Calculated properties

formula	space group	functional	atomic volume [Å^3/atom]
FrNaFe2Cl8	C2/m	r2SCAN+U+rVV10	30.3
Mg2PdGa3	Pmm2	r²SCAN	17.4
BaV2As2	I4/mmm	r²SCAN	22.2
Sn4BiSb	Pmmm	r2SCAN+rVV10	28.5
Y2ScRu5B2	P4/mbm	r²SCAN	14.7
NaGeCl3	P21/c	r2SCAN+rVV10	27.3
Ti4TaMn5	P4/mmm	r²SCAN	13.9
LaRuIn	C2/m	r²SCAN	23.7
ordered Rb0.5K0.5FeCl3	C2/c	r2SCAN+U+rVV10	29.5
MgRu2O6	P-31m	r²SCAN	10.9
C11H6ClN4O3Re	P-1	r2SCAN+rVV10	11.6
Cs2LiTlCl6	Fm-3m	r2SCAN+rVV10	27.6